Simulation summary

With CCSD(T)//ωB97X-D3(BJ), we obtain for cleavage of the HfH2Cl–Cl bond in gas-phase HfH2Cl2 (remark: not checked against measurements) a bond dissociation energy D_0 of 5.51 eV. With r2SCAN+rVV10, we obtain for CoCp2 adsorbed on bare Pt(111) (coverage 0.94 per nm², intact) (remark: the program warned about an electronic state; at best metastable, as a reacted form is lower in r2SCAN+rVV10) a shortest C_ads–Pt_surf bond distance of 2.32 Å, a largest change in d(Co–C) from the free to the adsorbed molecule of 0.156 Å and a largest change in C-C bond length on adsorption of 0.027 Å. Calculations on anatase TiO2 co-doped with 1 Y on Ti and 1 Cl on O sites per 8 formula units (lowest arrangement found, stress-free, space group P1, the ideal anatase cell's axes a ≤ b, single domain at 0 K and fixed strain) with LDA (remark: the same calculation in r2SCAN+rVV10 missed its lab check; functionals disagree over twofold along one direction; functionals give different space groups; the cell is polar, so this may be a frozen ferroelectric's response) yield a mean static dielectric constant ε0 of 55.8, a static κ along the a axis of 80.6, a b-axis static k value of 61.6 and a static k value in the c direction of 25.2. With HSE06 on r2SCAN geometries, we obtain for an In atom (bonded to 5 O; 3.86 Å from the defect) at interstitial H (charge -1; as a hydroxyl; nearest metals Ga at 2.4 Å, Zn at 2.5 Å, In at 3.1 Å, Ga at 3.4 Å and Zn at 3.6 Å) in amorphous InGaZnO4 of low density (5.53 g/cm³) (remark: such values missed their lab check, which had only other elements; a learned potential made the glass; metals trap two of the electrons, and in HSE06 such forms are almost never as stable as charge +1; includes a lasting rearrangement of the glass) a nuclear quadrupole interaction constant C_Q(¹¹⁵In) of -262 MHz. Calculations on Y adsorbed on free-standing single-layer 2H-MoSe2 with HSE (remark: the same atoms are lower as another defect; such values missed their lab check) yield a (0/+1) level relative to the valence band maximum of 1.28 eV, a (0/+1) level's depth below the conduction band minimum of 0.70 eV and a vacuum-aligned ε(+1/0) of -4.44 eV. With DD-PBE0, we obtain for nitrogen incorporated in place of oxygen in an amorphous In-Zn-O network (In-to-Zn ratio of 1 to 1) (at an O site originally bonded to Zn at 1.97 Å, Zn at 1.98 Å, Zn at 2.02 Å, In at 2.21 Å, Fermi level at the conduction band minimum, against ½N2 and ½O2) (remark: a learned potential made the glass; not checked against measurements, and a related check on crystals missed; one site in one model) a defect formation energy E^f[X^q] for q = +1 of 5.57 eV and a defect formation energy E^f[X^q] for q = -1 of 3.85 eV. With transition-state theory on HSE06//r2SCAN+rVV10 with r2SCAN+rVV10's prefactor, we obtain for Cu_1 on clean GaAs(110) (remark: the same calculation in r2SCAN+rVV10 missed its lab check on barriers; the adatom is metastable, as it's lower once it enters or rearranges the surface) a jump rate per path in the next-easiest direction after the easiest at 25 °C of 0.64 s⁻¹, a jump rate per path in the next-easiest direction after the easiest at 100 °C of 200 s⁻¹, a jump rate per path in the next-easiest direction after the easiest at 250 °C of 130000 s⁻¹ and a jump rate per path in the next-easiest direction after the easiest at 400 °C of 5e+06 s⁻¹. Calculations on an In atom (neighbours O at 2.12, 2.14, 2.14, 2.14, 2.33 and 2.41 Å; nearest metal In at 3.20 Å; 3.32 Å from the defect) at interstitial H (charge 0; as H on metal; nearest metals Zn at 1.9 Å, In at 2.1 Å, In at 2.4 Å, Zn at 2.8 Å and In at 3.3 Å) in amorphous indium gallium zinc oxide with an atomic ratio of In:Ga:Zn = 3:1:2 with HSE06 on r2SCAN geometries (remark: a learned potential made the glass; the structure isn't a minimum in HSE06; this method's Ga and In couplings were 30 to 70% too small in two measured radicals; the isotropic part lacks core polarization; this form is never the stable one in HSE06) yield an isotropic hyperfine constant A_iso of ¹¹⁵In of -42.5 MHz, a principal hyperfine parameter Aii of ¹¹⁵In (smallest in magnitude) of -42.0 MHz, a ¹¹⁵In hyperfine coupling tensor principal component (intermediate in magnitude) of -42.5 MHz and a ¹¹⁵In hyperfine coupling tensor principal component (largest in magnitude) of -43.1 MHz. With r2SCAN-D4//ωB97X-D3(BJ), we obtain for the gas-phase dissociative ionization e⁻ + AlH2(NEtMe) → AlH(NEtMe) + H⁺ + 2 e⁻ (remark: not checked against measurements) a reaction threshold energy from thermochemistry at 0 K of 17.05 eV. Calculations on a Ga atom (neighbours O at 1.81, 1.85 and 1.88 Å; nearest metal Ga at 2.99 Å; 1.68 Å from the defect) with the most spin in its sphere at an O vacancy (charge +1; the missing O was bonded to 1 In and 2 Ga; nearest metals Ga at 1.6 Å, Ga at 1.7 Å, In at 2.6 Å, Ga at 3.3 Å and In at 3.7 Å) in In-Ga-O in the amorphous phase (In:Ga at. ratio 1:5) with HSE06 on r2SCAN geometries (remark: a learned potential made the glass; this form is never the stable one in HSE06) yield an atomic s spin population ρs in the PAW sphere of 0.098 electrons, a spin-up minus spin-down p occupancy of the atom's PAW sphere of 0.113 electrons and a d-orbital spin population in the atom's PAW sphere of 0.008 electrons. With ωB97M-V/C-PCM//B3LYP-D4, we obtain for NH3-mediated Ge–Si bond scission in the SiGe model cluster Ge(SiH3)(OH)2-SiH3 in water (3 further explicit waters, etchant at 1 mol/L, direct path with no adduct) (remark: this method missed its lab check; no saddle was found, so a constrained structure stands in for it) a ΔG(TS1) vs. separated reactants (Ge-N forms, Ge-Si breaks, 25 °C) of 145.2 kJ/mol. With PBEsol on HSE06 geometries, we obtain for the fluorine-arsenic pair (F_i–As_Si) in c-Si (charge +1, spin 1/2, about Cs symmetry, nucleus: F with 2 Si at 1.73 to 1.84 Å, part of the defect, 1.84 Å from the atom with the most spin) (remark: this charge is never the stable one; probably depends on the cell's size) a Voronoi spin population of the atom of 0.017 electrons. With HSE06-D3(BJ)//r2SCAN+rVV10, we obtain for the ligand transfer O* + Hhfac → O-H* + hfac*, which hands hfac to a top Cu atom (originally bonded to 3 O) on clean CuO(111) slab (1.39 nm² cell) (remark: not checked against measurements; r2SCAN+rVV10 distorts this crystal's cell) an E_ads before reaction (negative = bound) of -0.88 eV, a reaction energy relative to the separated reactants of -2.23 eV and a reaction energy (from the separated reactants to the product, in the surface's lowest form found) of -2.31 eV. Calculations on the reaction Si-H + H2O → Si-OH + H2 of one molecule with one Si-H bond in amorphous SiN:H containing 20 at.% hydrogen (modeled as Si44N62H26) (at one 1.48 Å bond picked for a low product, with the attacked Si bonded to 1 H and 3 N, and the leaving H to 1 Si) with PBE0-D3(BJ) on r2SCAN+rVV10 geometries (remark: barely checked against measurements; the glass is a bond-switching model; probably about 0.2 eV too low, to judge by coupled cluster on molecules) yield a transition-state energy relative to the gas-phase molecule and pristine glass of 1.31 eV and an activation energy Ea from the lowest-energy pre-reaction state at the bond of 1.98 eV. Calculations on the bond-breaking step that turns adsorbed Ti(NH3)I3 into adsorbed Ti(NH3)I2 plus iodine adatom on N/Ti-terminated TiN(100) with rev-vdW-DF2 (remark: this method missed its lab check; the top lies below the separated reactants or products) yield a forward barrier Ea,fwd, referenced to the adsorbed reactant of 0.60 eV. Calculations on Ni on W's site in free-standing monolayer 2H-WS2 with HSE (remark: the spin is unsure; such sites, shapes and spins missed their lab check) yield a total magnetic moment (spin only) in charge state +1 of 3 μB and a total magnetic moment (spin only) in charge state 0 of 4 μB. With optB88-vdW//rev-vdW-DF2, we obtain for the reaction N2H4* → NH2NH* + H* on Ru(0001) precovered with 0.6 cymene per nm² (1.59 nm² cell, cymene: p-cymene) (remark: the same calculation in rev-vdW-DF2 missed its lab check on clean surfaces' barriers; the clean surface's cell may differ in width) a ΔΔE_TS (covered − clean, each vs. gas phase) of 0.21 eV. Calculations on the nitrogen-hydrogen pair (N_i–H_i) in monoclinic HfO2 in #14 (charge +1, spin 1/2, about C1 symmetry, nucleus: Hf with 7 O at 2.05 to 2.33 Å and 1 N at 2.18 Å, 2.18 Å from the atom with the most spin) with DD-PBE0 on HSE06 geometries (remark: this charge is never the stable one; the isotropic part lacks core polarization) yield an isotropic component of the ¹⁷⁷Hf hyperfine tensor of -12.1 MHz and a ¹⁷⁷Hf dipolar HFC A_dip (A∥ = A_iso + 2A_dip) of 0.39 MHz. With PBEsol ΔSCF on r2SCAN+rVV10 geometries, we obtain for an O atom (bonded to C, and to Al of the surface; accepting an H bond from O) of intact adsorbed acetylacetone (enol) on pristine RuAl (110) facet (coverage 1.00 per nm²) (remark: its lab check passed, but had no case like this) a BE(O 1s) relative to the Fermi edge with single-line experimental calibration of 531.09 eV. Calculations on gaseous AlH(NMe3) (name: hydrido(trimethylamine)aluminium) with ωB97M-V//ωB97X-D3(BJ) (remark: more diffuse functions might bind the anion more; the ion is at best metastable) yield a contribution of aluminum 3p atomic orbitals to the molecular orbital holding the excess electron in the dissociated anion of 98 % and a root-mean-square (RMS) radius of the attached electron's orbital in the fragmented anion of 3.0 Å. Calculations on adsorbed C2H6 on a bare β-Ga2O3 (010) surface (coverage 0.73 per nm², intact) with ωB97M-V//r2SCAN+rVV10 (remark: the surface is metastable, as it has a lower form) yield an Ead (negative values indicate attraction to the surface) of -0.61 eV. With transition-state theory on rev-vdW-DF2 on r2SCAN+rVV10 geometries, we obtain for one CO2 molecule in normal-density SiO2 continuous random network generated by bond switching (remark: not checked against measurements; the glass is a bond-switching model; may hold only below about 10^4 Pa; uncertain by an order of magnitude or more; a real film may be far more permeable) a log10 P (P in mol m⁻¹ s⁻¹ Pa⁻¹, dilute gas, 25 °C, median of 5 cells) of -30.0. With HSE, we obtain for an O vacancy near the interface of Al2O3 on Ge(001) (3.4 Å into the amorphous Al2O3 from interface 2, the lower (001) face of Ge against Al2O3, at a site bonded to 3 Al) (remark: one site in one model) a net spin moment of the cell at charge +2 of 0.00 μB and a minimum aluminum–aluminum separation across the vacancy in the +2 charge state of 4.25 Å. Calculations on an O atom (bonded to 4 Zn; 3.07 Å from the defect) at an O vacancy holding one H (charge -1; as H on metal; the missing O was bonded to 1 In, 1 Ga and 2 Zn; nearest metals Zn at 1.6 Å, In at 1.6 Å, Zn at 2.1 Å, Zn at 2.4 Å and Ga at 2.9 Å) in amorphous In-Ga-Zn oxide (In:Ga:Zn = 1:1:4) with HSE06 on r2SCAN geometries (remark: such values missed their lab check; a learned potential made the glass; it may ionize in a larger cell; metals trap two of the electrons, and in HSE06 such forms are almost never as stable as charge +1) yield a ¹⁷O QCC (C_Q) of -2.52 MHz.